DFT results

| crystal | symmetry | system | functional | volume [Å³ per atom] |
|---|---|---|---|---|
| SrCdNBr | R-3m | - | DFT (PBEsol) | 20 |
| Ag2ZnSiSe3S | P1 | - | DFT (r2SCAN) | 23 |
| intermetallic Sc2IrPd | P4/mmm | - | MACE-MPA-0 (machine-learned potential) | 17 |
| Ti4C2SiSn | P-6m2 | - | DFT (r2SCAN) | 14 |
| intermetallic Ca4Pd4LiZn | C2/m | - | DFT (PBEsol) | 21 |
| Hf3BN2 | Immm | -2.25% biaxial strain in the (001) plane | HSE03 | 12 |
| Cd2SeTe | R3m | - | DFT (r2SCAN) | 32 |
| YZrSn | P4/nmm | - | DFT (PBEsol) | 25 |